Simulation summary

Calculations on the reaction O-H* + O-Y(MeCp)2* → (O)2Y(MeCp)* + MeCpH (later ligand exchange; following O-H* + Y(MeCp)3 → O-Y(MeCp)2* + MeCpH; the grafted Y is bonded to one O and one OH of the surface) on a-SiO2 surface with an areal OH density of 4.1 × 10¹⁴ cm⁻² (1.45 nm² supercell) with HSE06-D3(BJ)//r2SCAN+rVV10 (remark: r2SCAN+rVV10 missed its lab check on barriers; one patch of a glass that a learned potential made; the path ends above the lowest product, and the step's own rise may be far lower) yield an overall ΔE‡ including the desorption step (greatest rise from any state to any that follows it) of 1.96 eV.